Computed values

Task: estimate the PBE0-D3(BJ) result for the gas-phase reaction TeMe(OMe) → TeMe + OMe.
Answer: d_reactant(Te-O), leaving ligand 1.962 Å, total Wiberg-Mayer bond order to the leaving ligand 0.81, k_rel (relaxed force constant) of the bond undergoing dissociation 312 N/m, net charge on the dissociating ligand in the undissociated reactant from Bader analysis -0.57 e and unrelaxed electronic dissociation energy 238 kJ mol⁻¹